Calculated properties

Within DFT (PBEsol), a (100) surface slab of Ni4Pt2Co (slab thickness of about 8 Å, surface indexed in the ordered cell) is found to have a work function φ of 5.15 eV.
Within vdW-DF2, a neutral lead-on-indium antisite in a sheet of PbIn2F4 (28-atom supercell) (remark: doubtful) is found to have a work function φ of 3.08 eV.
TaNb2VO8 (0 1 0) (Imm2) (3.4 Å thick layer) was studied in DFT (PBEsol) (remark: not the ground state), where its work function φ equals 5.41 eV.
Within DFT (r2SCAN), CrMoW (1 0 0) (P4/nmm) (7.6 Å thick layer) is found to have a work function φ of 3.99 eV.
B20 AlPd (1 1 0) (10.3 Å thick layer) was studied in DFT (PBEsol), where its work function φ equals 4.60 eV.
Within DFT (r2SCAN), IrV3Zr2 (10-10) (P63/mmc) (4.4 Å thick layer) is found to have a work function φ of 3.52 eV.
Within DFT (r2SCAN), Ag8Sc (1 1 0) (I4/mmm) (12.2 Å thick layer) is found to have a work function φ of 4.05 eV.
Within HISS, CuYP (11-20) (P-6m2) (9.7 Å thick layer) is found to have a work function φ of 3.60 eV.
Within DFT (r2SCAN), AgPd4O8 (1 1 0) (C2/m) (15.6 Å thick layer) is found to have a work function φ of 6.55 eV.
BiIn3Ag2 (1 1 0) (Fmm2) (9.9 Å thick layer) was studied in hybrid DFT (HSE06), where its work function φ equals 3.97 eV.
ZnPdRhMg (1 1 0) (F-43m) (8.6 Å thick layer) was studied in vdW-DF-C09 (remark: doubtful), where its work function φ equals 4.23 eV.
Within vdW-DF-C09, Al2Co3B2 (1 0 0) (Cmmm) (7.3 Å thick layer) (remark: doubtful: the cell's symmetry or starting geometry may have kept it from a lower structure) is found to have a work function φ of 4.65 eV.
Within hybrid DFT (HSE06), Ir6Ta7 (10-11) (R-3m) (4.5 Å thick layer) is found to have a work function φ of 4.24 eV.
A 2D slab of GaSF (P3m1) (number of layers: 4) was studied in HISS (remark: doubtful), where its work function φ equals 3.08 eV.
Within PBEsol+SOC, the (010) surface of Gd2B3C2 (Cmmm) (13.6 Å film) is found to have a work function φ of 5.34 eV.
Within hybrid DFT (HSE06), NiRuY2 (1 1 0) (P4/mmm) (7.1 Å thick layer) is found to have a work function φ of 3.58 eV.
Within DFT (PBEsol), the (101) surface of Nb4GaSb2 (I4/mcm) (4.5 Å film) is found to have a work function φ of 4.41 eV.
Within DFT (PBEsol), a (110) surface slab of Ga2Ba3 (about 12 Å thick, with europium in place of the outermost barium) is found to have a work function φ of 2.52 eV.
Within DFT (PBEsol), the (100) surface of LaSe2 (Immm) (6.4 Å film) is found to have a work function φ of 4.14 eV.
Within DFT (PBEsol), AgRh2Sr6 (10-11) (P-31m) (9.5 Å thick layer) is found to have a work function φ of 2.49 eV.
GaPt2SrGe (1 0 0) (P4/nmm) (4.3 Å thick layer) was studied in hybrid DFT (HSE06), where its work function φ equals 3.18 eV.
Within DFT (r2SCAN), NiCaCN (1 0 0) (P4/nmm) (10.3 Å thick layer) is found to have a work function φ of 2.92 eV.
Within hybrid DFT (HSE06), the (100) surface of Zn2InAl2 (I4/mmm) (5.9 Å film) (remark: doubtful) is found to have a work function φ of 4.34 eV.
A (001) film of ThC (about 8 Å thick, with Y for the outermost Th) was studied in DFT (PBEsol), where its work function φ equals 2.63 eV.